Simulation summary

CSi5 (I-4m2), neutral V_C, supercell of 54 atoms, under silicon-rich conditions
functional: DFT-PBEsol
remark: doubtful: the reference from which the result counts may be unsound
defect formation energy: 1.80 eV

ordered Ge0.125Si0.875 (P-43m), neutral V_Si (next to 4 Si), supercell of 32 atoms, under germanium-rich conditions
functional: PET-OMAD-S (machine-learned potential)
defect formation energy: 3.10 eV

LaCeCl6 (P-6), neutral La interstitial, 24-atom cell, from the pure elements
functional: PET-OMat-S (machine-learned potential)
defect formation energy: 0.51 eV

HfMoN2 (P3m1), neutral V_N, 36-atom supercell, elemental reference states
functional: DFT-PBEsol
defect formation energy: 0.81 eV

ordered Sn0.375Ge0.625 (P-43m), neutral V_Sn, supercell of 32 atoms, under germanium-rich conditions
functional: DFT-PBEsol
defect formation energy: 2.40 eV

FeB-type SiTi, neutral V_Si, supercell of 32 atoms, under silicon-rich conditions
functional: DFT-PBEsol
defect formation energy: 3.03 eV

CsBi (P21/c), neutral Cs interstitial, 32-atom cell, Cs-rich
functional: PW91
remark: doubtful: it includes the strain energy of another functional's geometry
defect formation energy: 0.34 eV

Al2As3In (P3m1), neutral V_In, 24-atom supercell, elemental reference states
functional: PBE+rVV10L
remark: doubtful: it includes the strain energy of another functional's geometry
defect formation energy: 2.02 eV

Be2GeLi2S (P4mm), neutral V_Ge, 24-atom supercell, elemental reference states
functional: SevenNet-0+D3(BJ) (machine-learned potential)
defect formation energy: 1.42 eV

Cu2OSe (P-4m2), neutral Se_i, 32-atom supercell, elemental reference states
functional: DFT-PBE
defect formation energy: 1.32 eV

CoNiSi4 (R-3m), neutral Ni_i, 24-atom supercell, elemental reference states
functional: vdW-DF-cx
remark: doubtful: it includes the strain energy of another functional's geometry
defect formation energy: 0.69 eV

Ga3AlN4 (Amm2), neutral N vacancy (next to 4 Ga), 32-atom cell, from the pure elements
functional: DFT (LDA)
remark: doubtful: it includes the strain energy of another functional's geometry
defect formation energy: 4.58 eV

Y3ScIn2N6 (Pmmm), neutral N interstitial, 24-atom cell, from the pure elements
functional: SCAN
remark: doubtful: it includes the strain energy of another functional's geometry
defect formation energy: 1.42 eV

Ge2NbO8Sc (I-4), neutral Nb_Ge (site 2 of 2), 24-atom supercell, elemental reference states
functional: optB88-vdW
remark: doubtful: it includes the strain energy of another functional's geometry
defect formation energy: -2.83 eV

HfN4Nb2Ti (Pmm2), neutral V_Ti, 32-atom supercell, elemental reference states
functional: DFT-PBE
remark: doubtful: it includes the strain energy of another functional's geometry
defect formation energy: 3.68 eV

Al2GaN6Sc3 (R3), neutral V_Sc, 24-atom supercell, elemental reference states
functional: r2SCAN+D3(BJ)
remark: doubtful: it includes the strain energy of another functional's geometry
defect formation energy: 10.37 eV